{"formula": "TlPO₃(001)", "sg": "P2₁/c", "case": "18.1 Å thin film", "xc": "hybrid DFT (HSE06)", "valence band maximum below the vacuum level [eV]": 7.41}
{"formula": "In₃GaPAs₃(010)", "sg": "Cm", "case": "4.2 Å thin film", "xc": "PBEsol+D3", "valence band maximum below the vacuum level [eV]": 5.18}
{"formula": "In₃GaSe₃S", "case": "neutral Se-on-S antisite (SeS) in a sheet, 32-atom host supercell", "xc": "DFT (r2SCAN)", "remark": "doubtful", "valence band maximum below the vacuum level [eV]": 6.28}
{"formula": "Ga₃NPSb(010)", "sg": "Cm", "case": "7.5 Å thin film", "xc": "hybrid DFT (HSE06)", "valence band maximum below the vacuum level [eV]": 5.49}
{"formula": "RbCoBiCl₆(112̄0)", "sg": "P312", "case": "6.7 Å thin film", "xc": "hybrid DFT (HSE06)", "valence band maximum below the vacuum level [eV]": 7.66}
{"formula": "BaSn₂O₃(100)", "sg": "Imma", "case": "9.2 Å thin film", "xc": "MS-B86bl", "valence band maximum below the vacuum level [eV]": 4.11}
{"formula": "K2CN2", "sg": "C2/m", "case": "(100) surface, 10.9 Å film", "xc": "DFT-PBEsol", "valence band maximum below the vacuum level [eV]": 3.34}
{"formula": "Tl₂HfSe₃", "sg": "P2₁/m", "case": "free-standing 2D crystal, 1L", "xc": "DFT (r2SCAN)", "valence band maximum below the vacuum level [eV]": 4.23}
{"formula": "Ag₂Cu₂TeO₆(010)", "sg": "C2/m", "case": "4.4 Å thin film", "xc": "hybrid DFT (HSE06)", "remark": "not the ground state", "valence band maximum below the vacuum level [eV]": 6.25}
{"formula": "Cs₃Rb₂I₅", "case": "film, in (100) orientation,, film thickness ~8 Å, {211}-oriented with respect to the parent cubic axes, Tl in place of the outermost Cs", "xc": "DFT (r2SCAN)", "valence band maximum below the vacuum level [eV]": 5.62}
{"formula": "CaMgS₂(001)", "sg": "Cmcm", "case": "10.9 Å thin film", "xc": "HISS", "valence band maximum below the vacuum level [eV]": 6.16}
{"formula": "YBO₂Se(100)", "sg": "Cmc2₁", "case": "8.4 Å thin film", "xc": "vdW-DF", "valence band maximum below the vacuum level [eV]": 5.07}
{"formula": "Ge₂STe(110)", "sg": "P2₁/m", "case": "16.4 Å thin film", "xc": "HSEsol+SOC", "valence band maximum below the vacuum level [eV]": 5.09}
{"formula": "La₂Pt₂SbP(112̄0)", "sg": "P3m1", "case": "8.8 Å thin film", "xc": "r²SCAN+SOC", "valence band maximum below the vacuum level [eV]": 3.87}
{"formula": "KCO2H", "sg": "Cmcm", "case": "(010) surface, 10.2 Å film", "xc": "BLYP", "valence band maximum below the vacuum level [eV]": 6.08}
{"formula": "BiIn₂SbTe₆", "case": "free-standing 2D crystal", "xc": "hybrid DFT (HSE06)", "remark": "doubtful", "valence band maximum below the vacuum level [eV]": 5.30}
{"formula": "Ga₂AsSb(100)", "sg": "P2₁", "case": "3.8 Å thin film", "xc": "DFT (r2SCAN)", "valence band maximum below the vacuum level [eV]": 4.65}
{"formula": "KAgSe", "sg": "P4/nmm", "case": "(100) surface, 13.3 Å film", "xc": "HSEsol", "valence band maximum below the vacuum level [eV]": 4.13}
{"formula": "CdAlSbS", "sg": "R3m", "case": "(11-20) surface, 8.5 Å film", "xc": "hybrid DFT (HSE06)", "valence band maximum below the vacuum level [eV]": 5.71}
{"formula": "AuSbS₂(001)", "sg": "P1̄", "case": "11.9 Å thin film", "xc": "DFT-PBEsol", "valence band maximum below the vacuum level [eV]": 5.60}
{"formula": "Ca₆S₅(010)", "sg": "C2/m", "case": "6.0 Å thin film", "xc": "hybrid DFT (HSE06)", "valence band maximum below the vacuum level [eV]": 3.67}
{"formula": "In₂O₃(010)", "sg": "Pbcn", "case": "11.1 Å thin film", "measured": "In2O3 (Ia-3): ionisation energy = 8.15 eV", "xc": "DFT-PBEsol", "valence band maximum below the vacuum level [eV]": 6.46}
{"formula": "CsGeBiBr₆(112̄0)", "sg": "P312", "case": "3.6 Å thin film", "xc": "DFT-PBEsol", "valence band maximum below the vacuum level [eV]": 6.10}
{"formula": "Pt3TeS4Se", "case": "neutral Se-on-S antisite (site 2 of 2) in a sheet, 36-atom cell", "xc": "rev-vdW-DF2", "remark": "doubtful", "valence band maximum below the vacuum level [eV]": 5.41}
{"formula": "InP(001)", "sg": "P4₂/mnm", "case": "6.2 Å thin film", "measured": "InP (F-43m): ionisation energy = 5.7 eV (photoemission threshold)", "xc": "DFT-PBEsol", "valence band maximum below the vacuum level [eV]": 5.10}
{"formula": "W2Mo3S2Se8", "sg": "Cm", "case": "sheet, 1 layer", "xc": "r²SCAN+D3(BJ)", "valence band maximum below the vacuum level [eV]": 5.55}
{"formula": "SrSn₂As₂(112̄0)", "sg": "R3̄m", "case": "4.2 Å thin film", "xc": "hybrid DFT (HSE06)", "valence band maximum below the vacuum level [eV]": 3.87}
{"formula": "BeP₂(001)", "sg": "P2₁/c", "case": "6.9 Å thin film", "xc": "HSEsol", "valence band maximum below the vacuum level [eV]": 5.55}
{"formula": "ZrTiO₄(110)", "sg": "I4₁md", "case": "7.1 Å thin film", "xc": "r²SCAN+rVV10", "valence band maximum below the vacuum level [eV]": 7.77}
{"formula": "BiSbTe₃", "sg": "Pmn2₁", "case": "free-standing 2D crystal, 2-layer-thick film", "xc": "TM", "valence band maximum below the vacuum level [eV]": 4.85}
{"formula": "BiAsSe₃", "sg": "R3m", "case": "free-standing 2D crystal, 3-layer-thick film", "xc": "mBEEF", "remark": "doubtful", "valence band maximum below the vacuum level [eV]": 5.94}
{"formula": "ZrI₂", "case": "S-on-I substitution (SI) (site 1 of 2) in a sheet, substitution level 1/24", "xc": "WC", "remark": "doubtful", "valence band maximum below the vacuum level [eV]": 3.71}